DFT results

r²SCAN on HSE06 geometries run on monoclinic HfO2 (space group P21/c), Sc on Hf's site next to interstitial Cu, charge +1, spin 1/2, about C1 symmetry, nucleus: Cu with 4 O at 1.90 to 1.93 Å, 1 Sc at 2.51 Å and 1 Hf at 2.59 Å, part of the defect and with the most spin (remark: transition-metal guests' couplings missed their lab check; the orbital term is left out, and may be large) finished: axial ⁶³Cu hyperfine coupling b (A∥ = a + 2b) = -228 MHz
PBEsol on HSE06 geometries run on α-Al2O3 (space group R-3c), Ga on Al's site next to interstitial Cu, charge +2, spin 1/2, about C1 symmetry, nucleus: Cu with 6 O at 1.90 to 2.04 Å and 2 Al at 2.24 to 2.25 Å, part of the defect and with the most spin (remark: transition-metal guests' couplings missed their lab check; the orbital term is left out, and may be large) finished: axial ⁶³Cu hyperfine coupling b (A∥ = a + 2b) = 218 MHz
PBEsol on HSE06 geometries run on wurtzite ZnO (space group P63mc), Cu on Zn's site next to In on Zn's site, charge +1, spin 1/2, about C1 symmetry, nucleus: Cu with 4 O at 1.91 to 2.14 Å, part of the defect and with the most spin (remark: transition-metal guests' couplings missed their lab check; the orbital term is left out, and may be large) finished: axial ⁶³Cu hyperfine coupling b (A∥ = a + 2b) = -199 MHz
HSE06 run on cubic BN, Cu substituting for B, charge 0, spin 1, about C2v symmetry, nucleus: Cu with 4 N at 1.79 to 1.82 Å, part of the defect and with the most spin (remark: transition-metal guests' couplings missed their lab check; the orbital term is left out, and may be large) finished: axial ⁶³Cu hyperfine coupling b (A∥ = a + 2b) = 52.7 MHz